{"formula": "aqueous [AlF2(OH)(H2O)3]", "case": "octahedral, singlet", "xc": "ωB97M-V/SMD//B3LYP-D4 with no outer waters", "min. Al-F Wiberg bond order (WBO)": 0.47, "largest Al–F Wiberg bond order": 0.48, "bond order between aluminum and coordinated OH⁻ from Wiberg analysis": 0.54, "smallest Al–O(water) Wiberg bond index (WBI)": 0.28, "max. WBI(Al–OH2)": 0.30}